First-principles data

BSe [Fmm2, no. 42] | rev-vdW-DF2 | relative energy vs. the R$\bar{3}$m polymorph 19.41 meV per atom
MgCdO2 [R3m] | WC (remark: doubtful: it includes the strain energy of another functional's geometry) | relative energy vs. the R$\bar{3}$m polymorph 86.11 meV per atom